DFT results

1T-HfS2 [P-3m1], Ge on S's site / r2SCAN+rVV10 / distance between Ge and its nearest neighbor Hf in the -2 charge state 2.59 angstrom / off-centre displacement of the Ge atom at charge -2 0.30 angstrom